Hf0.5Zr0.5O2:Ge (Pca2₁, Ge on 6.25% of cation sites), biaxially strained (-3%) (001) film, single Hf15Zr15Ge2O64 SQS, coherent polarization reversal through the tetragonal structure | GGA-PBEsol (remark: not checked against measurements) | polarisation switching barrier 64.5 meV per formula unit | energy of the switched state relative to the initial state, with the dopant sites unchanged 9.4 meV per formula unit | c-axis spontaneous polarization, half the polarization change on switching 57.9 μC/cm2
polar orthorhombic (Pca21) Hf0.5Zr0.5O2 with Y on 3.12% of the cation sites, Sc on 3.12% of the cation sites and compensating vacancies on 1.56% of the O sites, stress-free, one quasi-random Hf15Zr15YScO63 cell, lowest unconstrained path found for polarization reversal in 32 formula units | r²SCAN (remark: not checked against measurements) | polarisation switching barrier 43.3 meV per formula unit
La-doped polar orthorhombic Hf0.5Zr0.5O2 (Pca2₁) with La on 6.25% of cation sites and charge-compensating vacancies on 1.56% of O sites, (111) thin film, in-plane biaxial strain -2%, one Hf15Zr15La2O63 quasirandom supercell, homogeneous ferroelectric switching along the Pbcm path in which O²⁻ penetrates the cation planes | GGA-PBEsol (remark: not checked against measurements) | polarisation switching barrier 128.2 meV per formula unit | energy of the switched state relative to the initial state, with the dopant sites unchanged 11.8 meV per formula unit | c-axis spontaneous polarization, half the polarization change on switching 64.6 μC/cm2
wurtzite-structure AlN with 41.7% of its cation sites occupied by Sc, (0001)-oriented film at +1% epitaxial strain, biaxial, one Al28Sc20N48 special quasirandom structure, uniform switching through the hexagonal layered (h-BN-type) phase | r²SCAN (remark: not checked against measurements) | polarisation switching barrier 130.3 meV per formula unit | energy of the switched state relative to the initial state, with the dopant sites unchanged -2.3 meV per formula unit
polar orthorhombic (Pca21) Hf0.5Zr0.5O2 with Mg on 3.12% of the cation sites and compensating vacancies on 1.56% of the O sites, (001) film at 0% biaxial strain, one quasi-random Zr16Hf15MgO63 cell, uniform polarization reversal through the tetragonal structure | GGA-PBEsol (remark: not checked against measurements) | polarisation switching barrier 48.9 meV per formula unit | energy of the switched state relative to the initial state, with the dopant sites unchanged 9.4 meV per formula unit | c-axis spontaneous polarization, half the polarization change on switching 50.3 μC/cm2
ZrO2 in the polar orthorhombic phase (space group Pca2_1, No. 29) with uncompensated V_O on 6.25% of O sites, stress: 0, cell: Zr32O60, polarization switching: homogeneous, path: via tetragonal | LDA (remark: not checked against measurements; probably an upper bound) | polarisation switching barrier 43.7 meV per formula unit
wurtzite AlN with B on 4.17% of the cation sites, stress-free, one quasi-random Al46B2N48 cell, uniform polarization reversal through the layered hexagonal structure | GGA-PBEsol (remark: not checked against measurements) | polarisation switching barrier 224.5 meV per formula unit | energy of the switched state relative to the initial state, with the dopant sites unchanged 0.0 meV per formula unit
ferroelectric orthorhombic phase of HfO2 with 75% Zr on cation sites, the dopants filling neighbouring cation layers perpendicular to [100] one after another, stress: 0, cell: Zr24Hf8O64, polarization switching: homogeneous, path: via tetragonal | GGA-PBEsol (remark: not checked against measurements) | polarisation switching barrier 49.6 meV per formula unit | energy of the switched state relative to the initial state, with the dopant sites unchanged 0.1 meV per formula unit | c-axis spontaneous polarization, half the polarization change on switching 54.5 μC/cm2
polar orthorhombic (Pca21) HfO2 with Ba on 3.12% of the cation sites and compensating vacancies on 1.56% of the O sites, (111) film at +2% biaxial strain, one quasi-random Hf31BaO63 cell, uniform polarization reversal with the polar and spacer layers swapping roles | r²SCAN+rVV10 (remark: not checked against measurements) | polarisation switching barrier 67.5 meV per formula unit | energy of the switched state relative to the initial state, with the dopant sites unchanged 18.6 meV per formula unit | c-axis spontaneous polarization, half the polarization change on switching 45.0 μC/cm2 | out-of-plane spontaneous polarization 25.6 μC/cm2
wurtzite GaN with Y on 33.3% of the cation sites, (0001) film at +1% biaxial strain, one quasi-random Ga32Y16N48 cell, uniform polarization reversal through the layered hexagonal structure | r²SCAN (remark: not checked against measurements) | polarisation switching barrier 288.0 meV per formula unit | energy of the switched state relative to the initial state, with the dopant sites unchanged 0.1 meV per formula unit
polar orthorhombic (Pca21) ZrO2 with Gd on 12.5% of the cation sites and Nb on 12.5% of the cation sites, stress-free, one quasi-random Zr24Gd4Nb4O64 cell, uniform polarization reversal through the tetragonal structure | r²SCAN+rVV10 (remark: not checked against measurements) | polarisation switching barrier 18.9 meV per formula unit | energy of the switched state relative to the initial state, with the dopant sites unchanged -3.7 meV per formula unit | c-axis spontaneous polarization, half the polarization change on switching 51.9 μC/cm2
Hf0.5Zr0.5O2:Ge (Pca2₁, Ge on 9.38% of cation sites), σ = 0, Zr15Hf14Ge3O64 SQS (one configuration), homogeneous P reversal through P4_2/nmc | GGA-PBEsol (remark: not checked against measurements) | polarisation switching barrier 23.8 meV per formula unit | energy of the switched state relative to the initial state, with the dopant sites unchanged 16.3 meV per formula unit | c-axis spontaneous polarization, half the polarization change on switching 41.7 μC/cm2